compound & space group & theory & result \\
\hline
FePdSbO5 & #2 & r2SCAN+U+rVV10 & site magnetic moment (max.) 3.97 Bohr magnetons; magnetization 0.00 T; energy advantage of parallel spin alignment over the best alternative arrangement -74 meV per magnetic atom \\
LuFe & #63 & r2SCAN & site magnetic moment (max.) 2.59 Bohr magnetons; magnetization 0.00 T; Fermi-level spin polarization magnitude 0.00 %; energy advantage of parallel spin alignment over the best alternative arrangement -75 meV per magnetic atom \\